First-principles data

Within mBEEF, Na2La2Se3S [Cm] is found to have an energy of mixing from NaLaSe2 and NaLaS2 in the R-3m structure of 3.510 meV/atom. monoclinic La2Na2SeS3 [Cm] was studied in HSE (remark: doubtful: it includes the strain energy of another functional's geometry), where its energy of mixing from NaLaSe2 and NaLaS2 in the R-3m structure equals 3.467 meV/atom.